Crystal & Case & Functional & Remark & Result \\
\hline
bare MgO(100) & N atom (bonded to C and W, and to Mg of the surface) of intact adsorbed W(NtBu)2(NMe2)2, coverage 0.57 per nm² & r²SCAN+rVV10 & - & r(N-C) 1.47 Å; r(N-W) 1.79 Å; N–Mg bond length to the surface 2.45 Å; vertical position with respect to the top non-H surface atom prior to adsorption 2.6 Å \\
clean Pt(111) surface & N atom (in C6H18N3Ti; bonded to 2 C and Ti, and to Pt of the surface; one of 2 alike) of the adsorbed product of the step Ti(NMe2)4 → Ti(NMe2)3* + NMe2*, surface coverage 0.94 nm⁻² & r²SCAN+rVV10 & the program warned about the relaxation's electronic state; the product may have lower forms & r(N-C) 1.47 Å; r(N-Ti) 2.04 Å; N–Pt bond length to the surface 2.16 Å; vertical position with respect to the top non-H surface atom prior to adsorption 2.4 Å \\